| Formula | Space group | Case | Method | Remark | Result |
|---|---|---|---|---|---|
| HfN | Fm-3m | tensile loading in the [111] direction, uniaxial stress state | PBEsol | the same calculation in r2SCAN missed its lab check; in r2SCAN an instability sets in before the peak | theoretical tensile strength, taken at the first true-stress peak 97.7 GPa |
| TaSi2 | P6222 | C40 structure, in tension along [10-10], other stresses relaxed | PBEsol | the same calculation in r2SCAN missed its lab check | theoretical tensile strength, taken at the first true-stress peak 26.0 GPa |
| ZrN | Fm-3m | relaxed [111] tensile loading at a fixed hydrostatic pressure of −2 GPa, stress and strain measured from equilibrium at that pressure | RPBE | not checked against measurements; in r2SCAN an instability sets in before the peak | theoretical tensile strength, taken at the first true-stress peak 79.4 GPa; engineering tensile strain at peak stress 42.5 % |
| Os | P6_3/mmc | tensile loading in the [2-1-10] direction, uniaxial stress state | RPBE | the same calculation in r2SCAN missed its lab check | theoretical tensile strength, taken at the first true-stress peak 36.1 GPa |
| Ru | P6_3/mmc | ordered alloy with Ir on 1 of 16 Ru sites, neutral Ru15Ir supercell, space group P-6m2, uniaxial tension along [0001], all other stress components relaxed | r2SCAN | not checked against measurements; earlier instabilities weren't tested; the pure host has one before its peak | theoretical tensile strength, taken at the first true-stress peak 44.2 GPa; engineering tensile strain at peak stress 11 %; change in ideal tensile strength relative to the pure host -2.9 % |
| HfS2 | P-3m1 | 1T, uniaxial stress, tensile along [2-1-10], other stress components fully relaxed | optB88-vdW | the same calculation in r2SCAN+rVV10 missed its lab check; in r2SCAN+rVV10 an instability sets in before the peak | theoretical tensile strength, taken at the first true-stress peak 18.6 GPa |
| Mo3Si | Pm-3n | Cr3Si-type, uniaxial tension along [100], other stress components relaxed | RPBE | the same calculation in r2SCAN missed its lab check; in r2SCAN an instability sets in before the peak | theoretical tensile strength, taken at the first true-stress peak 36.2 GPa |
| NbN | Fm-3m | tensile loading in the [221] direction, uniaxial stress state | r2SCAN | this method missed its lab check; in r2SCAN the structure is unstable, or nearly so, even before it's strained; the functionals may not fail in the same way; earlier instabilities weren't tested | theoretical tensile strength, taken at the first true-stress peak 13.6 GPa; ideal strength to Young's modulus ratio 0.068 |
| TaN | P-62m | ε phase, tension parallel to [2-1-10] under uniaxial-stress conditions | r2SCAN | this method missed its lab check | theoretical tensile strength, taken at the first true-stress peak 58.0 GPa; ideal strength to Young's modulus ratio 0.126 |
| GaAs | F-43m | ordered alloy with Bi on 1 of 8 As sites, neutral Ga8As7Bi cell of symmetry F-43m, in tension along [111], other stresses relaxed | HSE06 on r²SCAN geometries | not checked against measurements; a rough estimate, from a coarse k-mesh; earlier instabilities weren't tested | tensile σ_ideal (estimated at r2SCAN ε_peak) 11.8 GPa |
| TiN | Fm-3m | ordered alloy with Mo on 1 of 8 Ti sites, neutral Ti7MoN8 cell of symmetry Fm-3m, in tension along [100], other stresses relaxed | r2SCAN | not checked against measurements; earlier instabilities weren't tested; the pure host has one before its peak | theoretical tensile strength, taken at the first true-stress peak 34.0 GPa; engineering tensile strain at peak stress 15 % |
| Σ59 (553)[1-10] symmetric tilt grain boundary in fcc Cu | - | pulled perpendicular to the grain boundary at fixed cross-section and 0 K, 50-site bicrystal cell, 2.5 Å across at minimum, grains 12 Å thick, energy cutoff of 450 eV | r2SCAN | not checked against measurements; a rearranged structure's, as it gave way in part first, so it may depend much on the loading steps; usually a few % past an instability | peak normal stress σ_max in an ab initio tensile test 12.5 GPa |
| InAs | F-43m | constant hydrostatic P = 4 GPa, tension ∥ [100], other σ_ij relaxed, σ and ε referenced to the state under P alone | r2SCAN | not checked against measurements; in r2SCAN an instability sets in before the peak | theoretical tensile strength, taken at the first true-stress peak 17.2 GPa; engineering tensile strain at peak stress 30 % |
| RuAl | Pm-3m | tensile loading in the [210] direction, uniaxial stress state | r2SCAN | this method missed its lab check; in r2SCAN an instability sets in before the peak | theoretical tensile strength, taken at the first true-stress peak 31.4 GPa; ideal strength to Young's modulus ratio 0.112 |
| InP | F-43m | ordered alloy with Al on 1 of 8 In sites, neutral In7AlP8 supercell, space group F-43m, uniaxial tension along [111], all other stress components relaxed | r2SCAN | not checked against measurements; earlier instabilities weren't tested | theoretical tensile strength, taken at the first true-stress peak 13.0 GPa; engineering tensile strain at peak stress 16.3 %; change in ideal tensile strength relative to the pure host 3.2 % |
| Al3Sc | Pm-3m | L1_2 phase, under uniaxial tensile stress along [210] | PBEsol | the same calculation in r2SCAN missed its lab check | theoretical tensile strength, taken at the first true-stress peak 11.4 GPa |
| ZnS | F-43m | tensile loading in the [110] direction, uniaxial stress state | PBEsol | the same calculation in r2SCAN missed its lab check | theoretical tensile strength, taken at the first true-stress peak 11.8 GPa |
| Ga2O3 | R-3c | corundum phase, under uniaxial tensile stress in the [0001] direction | RPBE | the same calculation in r2SCAN missed its lab check; in r2SCAN an instability sets in before the peak | theoretical tensile strength, taken at the first true-stress peak 35.1 GPa |
| AlN | P6_3mc | ordered alloy with Te on 1 of 8 N sites, WZ structure, P3m1 Al8N7Te cell, charge state q = 0, tension ∥ [0001], other σ_ij = 0 | PBEsol | not checked against measurements; the structure may change to another form before the highest stress; earlier instabilities weren't tested; the guest probably rearranges at a first, lower peak | ideal tensile strength (a later, higher peak of the true stress) 23.7 GPa |
| Mo | Im-3m | ordered alloy with Ca on 1 of 16 Mo sites, uncharged Mo15Ca ordered cell, symmetry Pm-3m, pulled along [100] under uniaxial stress | r2SCAN | not checked against measurements; earlier instabilities weren't tested | theoretical tensile strength, taken at the first true-stress peak 25.7 GPa; engineering tensile strain at peak stress 12.5 %; change in ideal tensile strength relative to the pure host -18.6 % |
| Σ3 (111)[1-10] symmetric tilt grain boundary in CsCl-type RhAl | - | pulled perpendicular to the grain boundary at fixed cross-section and 0 K, 28-site bicrystal cell, 4.2 Å across at minimum, grains 12 Å thick, energy cutoff of 450 eV | RPBE | not checked against measurements; usually a few % past an instability | peak normal stress σ_max in an ab initio tensile test 17.4 GPa |
| CdS | F-43m | tensile loading in the [110] direction, uniaxial stress state | r2SCAN | this method missed its lab check | theoretical tensile strength, taken at the first true-stress peak 5.48 GPa; ideal strength to Young's modulus ratio 0.112 |
| Ni3Si | Pm-3m | L1_2 phase, under uniaxial tensile stress along [110] | RPBE | the same calculation in r2SCAN missed its lab check; in r2SCAN an instability sets in before the peak | theoretical tensile strength, taken at the first true-stress peak 12.8 GPa |